MACE-MPA-0 (machine-learned potential) gives Li$_6$CSe (P-6m2) a wavenumber of the lowest-lying optical phonon at the Brillouin zone centre (negative if imaginary) of 114.0 cm-1.